{"formula": "decomposition of surface-bound N2H4 to surface-bound NH2NH and H on Ru(10-15) with 5.9 coadsorbed C2H5 per nm²", "case": "1.35 nm² cell", "xc": "r²SCAN+rVV10//rev-vdW-DF2", "remark": "the same calculation in rev-vdW-DF2 missed its lab check on clean surfaces' barriers; the layer has a lower arrangement that the search missed; the barrier may be too high, as the path starts above the reactants' lowest state; the search may have missed a lower arrangement of the layer; any barrier to entering the layer is left out", "apparent activation energy relative to the gas-phase reactant [eV]": -0.43}